| crystal | space group | case | theory | work function [eV] |
|---|---|---|---|---|
| La2Pd3ZnSn4 | P-4m2 | (001) surface, ending in Pd over 2 Sn | r²SCAN | 4.56 |
| YbNi2B2C | I4/mmm | (001) surface, ending in B over 2 Ni | r²SCAN | 5.46 |
| Y6Bi2SbTe3 (100) | C2/m, No. 12 | terminated by Y2BiTe over Y2SbTe | r2SCAN+rVV10 | 3.27 |
| Sr2FeMoO6 | I4/m | (101) surface, ending in half a plane of Fe over O | r²SCAN | 3.33 |
| CaCu5-type YNi5 (10-11) | - | terminated by half a plane of Ni over Ni and YNi2 | r²SCAN | 4.19 |
| La3Ni3Zn (010) | Cmcm, No. 63 | terminated by 2 La over Ni | r²SCAN | 2.16 |
| ThPtIn | P-62m | (10-10) surface, ending in ThPtIn over In | r²SCAN | 3.68 |
| Mn2VGe (111) | Fm-3m, No. 225 | terminated by V over Mn | r²SCAN | 3.76 |
| CaCuSb (10-12) | P63/mmc, No. 194 | terminated by CuSb over 2 Ca | r²SCAN | 3.46 |
| Ti2Fe2RhIrAl2 (101) | P-4m2, No. 115 | terminated by 2 Fe over 2 Al | r²SCAN | 4.14 |
| La2IrAgZn (100) | P21/m, No. 11 | terminated by Zn over Ag | r²SCAN | 3.49 |
| Zr2NiP (100) | P21/m, No. 11 | terminated by P over Zr | r²SCAN | 4.06 |
| ThRhSn (0001) | P-62m, No. 189 | terminated by Rh2Sn3 over Th3Rh | r²SCAN | 4.77 |
| half-Heusler MgCuSb (110) | - | terminated by MgCuSb over MgCuSb | r²SCAN | 3.92 |
| BeZnSn2As4 (110) | I-42m, No. 121 | terminated by half a plane of As over BeZnAs2 | r²SCAN | 4.92 |
| La2Au4SnBi (10-11) | P-3m1, No. 164 | terminated by Au over Sn and Au | r²SCAN | 4.39 |
| MgNi6Si6 (10-11) | P6/mmm, No. 191 | terminated by half a plane of Mg over Si | r²SCAN | 4.50 |
| Nb7Co6 | R-3m | (10-11) surface, ending in Nb over Co | r²SCAN | 4.27 |
| SrNiGe3 | I4mm | (100) surface, ending in SrNiGe3 over SrNiGe3 | r²SCAN | 3.77 |
| antiperovskite Sr3PbO (100) | Pm-3m, No. 221 | terminated by SrPb over Sr2O | r2SCAN+rVV10 | 3.31 |
| Ca19Ag8N7 | Fm-3m | (311) surface, ending in 2 Ca (out of Ca7Ag) over Ag, N, N, Ca5Ag (out of Ca7Ag) and 2 N | r²SCAN | 3.00 |
| Mn5Sn7 (110) | I4mm, No. 107 | terminated by half a plane of Sn over Sn | r²SCAN | 4.47 |
| Zr3O (0001) | R32, No. 155 | terminated by O over 3 Zr | r²SCAN | 3.91 |
| CuRu2O6 (100) | P42/mnm, No. 136 | terminated by 3 O over CuRu2 | r²SCAN | 6.50 |
| 3R-La2Ni7 (0001) | - | terminated by Ni over La | r²SCAN | 3.25 |
| HfPtAl | P-62m | (0001) surface, ending in Hf3Pt over Pt2Al3 | r²SCAN | 4.29 |
| Mg2NiIr5B2 (100) | P4/mbm, No. 127 | terminated by Mg over Ir | r²SCAN | 4.55 |
| anti-Th3P4-type La4Sb3 (100) | - | terminated by half a plane of Sb over 2 La | r2SCAN+rVV10 | 3.05 |
| La3Pd2ZnIn3 (11-21) | P-62m, No. 189 | terminated by half a plane of ZnIn over La | r²SCAN | 3.39 |
| Ti5Si3B (0001) | P63/mcm, No. 193 | terminated by half a plane of Ti2B over Ti3Si3 | r²SCAN | 3.41 |
| MgMnRh4Ga2 (001) | P4/mmm, No. 123 | terminated by half a plane of MgGa over 2 Rh | r²SCAN | 3.63 |
| HfSn (110) | P213, No. 198 | terminated by Sn over HfSn | r²SCAN | 4.45 |